interstitial H in amorphous In2O3 (in cells of 150 atoms) by HSE06 hybrid DFT (remark: a learned potential made the glass; probably too shallow; leaves out levels buried in the valence band) → σ(occupied KS H level) over sites, q = -1 0.19 eV